Simulation summary

When the (010) surface of TiGeO<sub>4</sub> (Cmmm) (6.4 Å slab) is calculated with PBEsol, the ionization energy is 7.9 eV.